Simulation summary

Crystal, Space group, Functional, Formation energy [eV atom⁻¹]
Ni2PdPt3Sb6, "R-3, #148", OFR2, -0.4